First-principles data

Calculations on WTaTe<sub>4</sub> in P-6m2, hexagonal with rev-vdW-DF2 yield an average DOS within approximately ±0.2 eV of the Fermi level of 0.559 states/eV per atom. Calculations on FeTiTe<sub>4</sub> in P2/m, monoclinic with BLYP (remark: not the ground state) yield an average DOS within approximately ±0.2 eV of the Fermi level of 0.737 states/eV per atom, a spin polarisation in the vicinity of the Fermi level of -36.31 % and a maximum spin magnetic moment on a single atom of 0.949 μ_B. Calculations on AuVO2 in R-3m with r2SCAN yield an average DOS within approximately ±0.2 eV of the Fermi level of 0.401 states/eV per atom, a mean Fermi velocity ⟨v<sub>F</sub>⟩ of 3.376 10⁵ m/s, a spin polarisation in the vicinity of the Fermi level of 85.84 % and a maximum spin magnetic moment on a single atom of 0.861 μ_B. With PBEsol, we obtain for Fe2CoNiB4 in Pm (-0.5% biaxial strain in the (100) plane) an average DOS within approximately ±0.2 eV of the Fermi level of 0.508 states/eV per atom, a spin polarisation in the vicinity of the Fermi level of -58.76 %, a maximum spin magnetic moment on a single atom of 0.695 μ_B, a strain-induced change in total energy of 0.574 meV atom⁻¹ and a mean biaxial stress (tension positive) of -2.599 GPa. With rVV10, we obtain for MoZrLi<sub>2</sub>O<sub>4</sub> in P-6m2, hexagonal (+3% biaxial strain parallel to (0001)) an average DOS within approximately ±0.2 eV of the Fermi level of 0.630 states/eV per atom. With r2SCAN, we obtain for Co<sub>4</sub>Ir<sub>2</sub>MoW in Amm2, orthorhombic (shear strain of +3.6% between the [001] and [100] directions) an average DOS within approximately ±0.2 eV of the Fermi level of 0.476 states/eV per atom, a spin polarisation in the vicinity of the Fermi level of 5.93 % and a maximum spin magnetic moment on a single atom of 1.201 μ_B. With LDA, we obtain for MgPbSe<sub>2</sub> in P-6m2, hexagonal (remark: doubtful) an average DOS within approximately ±0.2 eV of the Fermi level of 0.121 states/eV per atom. Calculations on rock-salt ZrN in Fm-3m (-3% biaxial strain in the (001) plane) with PBE yield an average DOS within approximately ±0.2 eV of the Fermi level of 0.322 states/eV per atom, a mean Fermi velocity ⟨v<sub>F</sub>⟩ of 10.20 10⁵ m/s, a strain-induced change in total energy of 46.26 meV atom⁻¹ and a mean biaxial stress (tension positive) of -21.77 GPa.